Computed values

With r2SCAN, we obtain for rhombohedral Ni3 Pd3 Pt1 (space group R-3) a V<sub>zz</sub> at the Pt nucleus of -1.00 ×10²¹ V/m² and an EFG asymmetry parameter η at the Pt site of 0.00.
With r2SCAN, we obtain for hexagonal Ga1 Ir2 Mg3 Y3 (space group P-62m) a V<sub>zz</sub> at the Ir nucleus of 13.2 ×10²¹ V/m², an EFG asymmetry parameter η at the Ir site of 0.00, an Ir quadrupolar coupling magnitude of 261 MHz and a highest nuclear quadrupole resonance frequency of iridium of 130 MHz.
Calculations on monoclinic Au2 Ba8 Ga1 (space group Cm) with r2SCAN yield a V<sub>zz</sub> at the Au nucleus of -16.6 ×10²¹ V/m², an EFG asymmetry parameter η at the Au site of 0.47, an Au quadrupolar coupling magnitude of 220 MHz, a highest nuclear quadrupole resonance frequency of gold of 114 MHz, a V<sub>zz</sub> at the Ga nucleus of 2.65 ×10²¹ V/m² and an EFG asymmetry parameter η at the Ga site of 0.47.
With r2SCAN, we obtain for tetragonal Au4 Ga1 Ge1 (space group P4/mmm) a V<sub>zz</sub> at the Au nucleus of -1.67 ×10²¹ V/m², an EFG asymmetry parameter η at the Au site of 0.69, an Au quadrupolar coupling magnitude of 22.1 MHz and a highest nuclear quadrupole resonance frequency of gold of 11.9 MHz.
Calculations on monoclinic Ba3 Bi7 Pt2 (space group P2/m) with r2SCAN+rVV10 yield a V<sub>zz</sub> at the Pt nucleus of -6.96 ×10²¹ V/m² and an EFG asymmetry parameter η at the Pt site of 0.54.
With r2SCAN, we obtain for tetragonal Ag1 Mg3 Pt2 (space group P4/mmm) a V<sub>zz</sub> at the Pt nucleus of 11.2 ×10²¹ V/m² and an EFG asymmetry parameter η at the Pt site of 0.00.
Calculations on orthorhombic Fe1 Ir1 Ru1 Ta1 (space group Pmmm) with r2SCAN yield a V<sub>zz</sub> at the Ir nucleus of 17.5 ×10²¹ V/m² and an EFG asymmetry parameter η at the Ir site of 0.19.
With r2SCAN, we obtain for orthorhombic Pd4 Pt1 Ti1 (space group Cmmm) a V<sub>zz</sub> at the Pt nucleus of -16.8 ×10²¹ V/m² and an EFG asymmetry parameter η at the Pt site of 0.33.
Calculations on SrHfTaIr2 (space group I-4m2) with r2SCAN yield a V<sub>zz</sub> at the Ir nucleus of -23.9 ×10²¹ V/m², an EFG asymmetry parameter η at the Ir site of 0.34, an Ir quadrupolar coupling magnitude of 471 MHz and a highest nuclear quadrupole resonance frequency of iridium of 240 MHz.
Calculations on orthorhombic Au5 Ba12 Mg1 (space group Immm) with r2SCAN yield a V<sub>zz</sub> at the Mg nucleus of -0.25 ×10²¹ V/m², an EFG asymmetry parameter η at the Mg site of 0.76, a Mg quadrupolar coupling magnitude of 1.21 MHz and a highest nuclear quadrupole resonance frequency of magnesium of 0.333 MHz.
Calculations on monoclinic Ca2 La2 N3 (space group C2/m) with r2SCAN yield a V<sub>zz</sub> at the Ca nucleus of -3.18 ×10²¹ V/m², an EFG asymmetry parameter η at the Ca site of 0.23, a Ca quadrupolar coupling magnitude of 3.14 MHz, a highest nuclear quadrupole resonance frequency of calcium of 0.668 MHz, a V<sub>zz</sub> at the La nucleus of 16.6 ×10²¹ V/m² and an EFG asymmetry parameter η at the La site of 0.08.
With r2SCAN, we obtain for Y2PdAuGa4 (space group Amm2) a V<sub>zz</sub> at the Au nucleus of 8.11 ×10²¹ V/m² and an EFG asymmetry parameter η at the Au site of 0.35.
With r2SCAN, we obtain for Mg3Au2Sn (space group P4/mmm) a V<sub>zz</sub> at the Au nucleus of 2.59 ×10²¹ V/m², an EFG asymmetry parameter η at the Au site of 0.00, an Au quadrupolar coupling magnitude of 34.3 MHz and a highest nuclear quadrupole resonance frequency of gold of 17.2 MHz.
Calculations on orthorhombic Ge2 Ir1 Mg1 (space group Cmcm) with r2SCAN yield a V<sub>zz</sub> at the Ir nucleus of -6.57 ×10²¹ V/m² and an EFG asymmetry parameter η at the Ir site of 0.41.
Calculations on hexagonal B2 Ir3 Lu1 (space group P6/mmm) with r2SCAN yield a V<sub>zz</sub> at the Ir nucleus of 17.4 ×10²¹ V/m² and an EFG asymmetry parameter η at the Ir site of 0.50.
Calculations on YPd3AuB (space group P6/mmm) with r2SCAN yield a V<sub>zz</sub> at the Au nucleus of -24.5 ×10²¹ V/m² and an EFG asymmetry parameter η at the Au site of 0.00.
Calculations on Mg3RhIr2Ga3 (space group P-62m) with r2SCAN yield a V<sub>zz</sub> at the Ir nucleus of -3.10 ×10²¹ V/m², an EFG asymmetry parameter η at the Ir site of 0.00, an Ir quadrupolar coupling magnitude of 61.2 MHz and a highest nuclear quadrupole resonance frequency of iridium of 30.6 MHz.
With r2SCAN, we obtain for LaAuAl (space group Imm2) a V<sub>zz</sub> at the Au nucleus of 47.1 ×10²¹ V/m², an EFG asymmetry parameter η at the Au site of 0.14, an Au quadrupolar coupling magnitude of 622 MHz and a highest nuclear quadrupole resonance frequency of gold of 312 MHz.
Calculations on Ag3AuSe2 (space group I4132) with r2SCAN yield a V<sub>zz</sub> at the Au nucleus of -40.0 ×10²¹ V/m², an EFG asymmetry parameter η at the Au site of 0.00, an Au quadrupolar coupling magnitude of 529 MHz and a highest nuclear quadrupole resonance frequency of gold of 264 MHz.
Calculations on orthorhombic Ir2 Pd1 Zr3 (space group Cmmm) with r2SCAN yield a V<sub>zz</sub> at the Ir nucleus of -4.72 ×10²¹ V/m², an EFG asymmetry parameter η at the Ir site of 0.14, an Ir quadrupolar coupling magnitude of 93.1 MHz and a highest nuclear quadrupole resonance frequency of iridium of 46.7 MHz.
Calculations on monoclinic As2 Au1 Cu1 Rb4 (space group C2/m) with r2SCAN+rVV10 yield a V<sub>zz</sub> at the Au nucleus of -53.0 ×10²¹ V/m², an EFG asymmetry parameter η at the Au site of 0.04, an Au quadrupolar coupling magnitude of 701 MHz and a highest nuclear quadrupole resonance frequency of gold of 350 MHz.
Calculations on orthorhombic La2 Pt1 Si3 (space group Fmmm) with r2SCAN yield a V<sub>zz</sub> at the Pt nucleus of 29.3 ×10²¹ V/m² and an EFG asymmetry parameter η at the Pt site of 0.00.
With r2SCAN, we obtain for SrMg3Cu (space group Pm-3m) a V<sub>zz</sub> at the Mg nucleus of -2.83 ×10²¹ V/m², an EFG asymmetry parameter η at the Mg site of 0.00, a Mg quadrupolar coupling magnitude of 13.6 MHz and a highest nuclear quadrupole resonance frequency of magnesium of 4.08 MHz.
With r2SCAN, we obtain for ScPtCu (space group Cmcm) a V<sub>zz</sub> at the Pt nucleus of -21.8 ×10²¹ V/m² and an EFG asymmetry parameter η at the Pt site of 0.39.